- orthorhombic ScYLa2 (Pmmm): DFT-r2SCAN density of states within about 0.2 eV of the Fermi energy 1.067 states/eV per atom, mean carrier speed at the Fermi energy 3.349 10⁵ m/s, isotropically averaged Drude plasma energy 3.750 eV, direction-averaged ρλ 15.66 10⁻¹⁶ Ω m²
- double perovskite NbLa2LiO6: DFT-r2SCAN (remark: doubtful) hole conductivity effective mass (directional harmonic mean) 2.430 mₑ
- tetragonal ZrMgBaSe4 (P4/nbm): r2SCAN+SOC (remark: doubtful: it includes the strain energy of another functional's geometry) formation energy from the elements -1.70 eV per atom
- orthorhombic Ni2SrSi2N (Fmmm): DFT (LDA) density of states within about 0.4 eV of the Fermi energy 0.355 states/eV per atom
- W4MoC5 (Amm2): r2SCAN+SOC calculated electronic band gap 0.00 eV
- hexagonal AuYSi (P6_3mc): BEEF-vdW density of states within about 0.2 eV of the Fermi energy 0.487 states/eV per atom
- tetragonal Ag4PtPd4 (I4/mmm): DFT-r2SCAN crystallographic density D_x 12.23 g/cc, mean nearest-neighbour distance 2.795 Å, unit cell dimension a 8.544 Å, c-axis lattice parameter 3.913 Å, mean Pd–neighbor distance (12 nearest neighbors) 2.817 Å, mean Pt–neighbor distance (12 nearest neighbors) 2.804 Å
- trigonal In3Pd2 (P-3m1), +2% uniaxial strain along [11-20]: DFT-PBEsol density of states within about 0.2 eV of the Fermi energy 0.301 states/eV per atom, strain energy E_s 2.284 meV per atom, σ (uniaxial, tension positive) 1.831 GPa